Computed values

HSE06 hybrid DFT predicts that an N dangling bond (back-bonded to two Si atoms) with added H near the Si3N4/Si(001) interface (depth in a-Si3N4 = 4.4 Å, relative to interface 1) (remark: one site in one model; a lower structure may be missing; not checked against measurements) has a binding energy (positive if bound) relative to interstitial H 4.3 Å into the amorphous Si3N4 (Fermi level at the VBM of Si) of 1.63 eV, a binding energy (positive if bound) relative to interstitial H 4.3 Å into the amorphous Si3N4 (Fermi level at mid-gap of Si) of 1.63 eV and a binding energy (positive if bound) relative to interstitial H 4.3 Å into the amorphous Si3N4 (Fermi level at the CBM of Si) of 1.63 eV.